First-principles data

| Formula | Symmetry | Functional | Remark | Heat of formation [eV/atom] |
|---|---|---|---|---|
| WVTiC₃ | P-6 | HSE | - | -0.15 |
| PtAl₃ | Pm-3m | HSE | doubtful: it includes the strain energy of another functional's geometry | -0.53 |
| ZrInSi₂ | P4/mmm | LAK | - | 0.07 |
| NiCu₂Al | I4/mmm | r²SCAN | - | -0.26 |